Cr$_3$Mn$_3$Ir$_2$ (P$\bar{6}$m2, no. 187)
functional: SevenNet-l3i5 (machine-learned potential)
G$_{VRH}$: 38.72 GPa
E$_{VRH}$: 110.5 GPa
stiffness matrix element C11: 282.9 GPa
stiffness matrix element C12: 248.1 GPa
stiffness matrix element C13: 199.0 GPa
stiffness matrix element C33: 426.9 GPa

CdMn$_3$Te$_4$ (P$\bar{3}$m1, no. 164)
functional: MACE-MPA-0 (machine-learned potential)
G$_{VRH}$: 14.17 GPa
E$_{VRH}$: 38.27 GPa
stiffness matrix element C11: 65.09 GPa
stiffness matrix element C12: 36.95 GPa
stiffness matrix element C13: 31.62 GPa
stiffness matrix element C33: 54.64 GPa

LiRuCd$_2$ (Fm$\bar{3}$m, no. 225)
functional: PET-OMat-S (machine-learned potential)
G$_{VRH}$: 30.85 GPa
E$_{VRH}$: 82.72 GPa
stiffness matrix element C11: 102.5 GPa
stiffness matrix element C12: 78.47 GPa
stiffness matrix element C44: 56.88 GPa
Poisson's ratio (Hill): 0.341

RuZr$_2$N$_3$ (P$\bar{3}$m1, no. 164)
functional: PET-OMAD-S (machine-learned potential)
G$_{VRH}$: 151.8 GPa
E$_{VRH}$: 380.8 GPa
stiffness matrix element C11: 480.6 GPa
stiffness matrix element C12: 140.3 GPa
stiffness matrix element C13: 173.1 GPa
stiffness matrix element C33: 393.2 GPa